Crystal & System & Method & Result \\
\hline
bare (-111) surface of the monoclinic polymorph of ZrO$_2$ & ordered monolayer of the alcohol C10H5F17O (R-OH → RO* + H*, R = 1H,1H,2H,2H-perfluorodecyl, H* on a surface anion), surface density 2.25 molecules per nm², 1 in each cell & rev-vdW-DF2 & total number of gauche linkages in the tails 0 per cell; average number of bonds to the surface 3 per molecule; average O(molecule)–Zr(surface) bond distance 2.34 angstrom; F_ads–Zr_surf bond distance 2.76 angstrom \\
adsorbate-free Rh(111) surface & ordered monolayer of the amine C18H39N (R-NH2 → RNH2*, R = octadecyl), surface density 5.36 molecules per nm², 1 in each cell & rev-vdW-DF2 & total number of gauche linkages in the tails 0 per cell; average number of bonds to the surface 1 per molecule; N_ads–Rh_surf bond distance 2.16 angstrom \\